reconstructed clean β-Si$_3$N$_4$(0001), one impact of a neutral 50 eV Ar atom, incident along the normal, on a line that passes 0.67 Å from N 0.5 Å below the top and 1.64 Å from Si 0.9 Å below the top, slab at 0 K by r²SCAN molecular dynamics (remark: one trajectory, not a mean) -> kinetic energy of the atoms that stay (at the run's end, after 525 fs) 3.51 eV, gain in potential energy (at the run's end, after 525 fs) 7.71 eV, energy carried off by the damping that stands for the surrounding solid (at the run's end, after 525 fs) 33.38 eV
Ti on C(111) diamond fully capped with H (one per top C atom), single-adatom limit by transition-state theory on HSE06//r²SCAN+rVV10 (remark: the same calculation in r2SCAN+rVV10 missed its lab check on barriers; a barrier under about 0.01 eV isn't resolved; the prefactor is assumed, and may be tenfold off; only a scale, as the barrier is under 3 kT) -> rate per path of hopping in the easiest direction (25 °C) 5.3e+12 s⁻¹, rate per path of hopping in the easiest direction (100 °C) 6.9e+12 s⁻¹, rate per path of hopping in the easiest direction (250 °C) 1e+13 s⁻¹, rate per path of hopping in the easiest direction (400 °C) 1.3e+13 s⁻¹
amorphous InGaZnO$_4$ surface with OH at an areal density of 6.9 nm⁻², surface Zn atom (bonded to 4 O; 2.6 Å below the adsorbate-free surface's top heavy atom) beside the adsorbed product of the step O-H* + O-AlCl2* → (O)2AlCl* + HCl (earlier: AlCl3 monomer binds at O-H and loses Cl as HCl), coverage 0.86 per nm² by HSE06 ΔSCF on r²SCAN+rVV10 geometries (remark: its lab check passed, but had no case like this; one small patch, and a learned potential made the glass; the surface is metastable, as it has a lower form; its calibration, in a metal, may not carry over; the product may have lower forms) -> core-level Zn 2p3/2 binding energy (from the vacuum level of the adsorbate-free surface, calibrated to one measured line) 1025.93 eV
clean Ir(111), band of the antisymmetric N-C stretch of CH3 bonded to N (mixed with the rock of CH3 bonded to N; the 2nd highest in wavenumber of 3 such; one mode per cell) at the reacting site after the step Ti(NMe2)4 → Ti(NMe2)3* + NMe2*, 1.0 nm² cell by r²SCAN+rVV10 (remark: not checked against measurements; the product may have lower forms) -> infrared intensity (per cell, field normal to the surface) 0.1 km/mol